Simulation summary

Crystal & System & Functional & C$_{Q}$(²⁵Mg) [MHz] & Voronoi spin population of the atom [electrons] \\
\hline
rock-salt MgO & (Ga$_{\mathrm{Mg}}$–Ti$_{\mathrm{Mg}}$) defect complex, charge -1, spin 1, about C2v symmetry, nucleus: Mg with 6 O at 2.10 to 2.15 Å, 2.87 Å from the atom with the most spin, mean of 4 alike & PBEsol on HSE06 geometries & 2.69 & 0.020 \\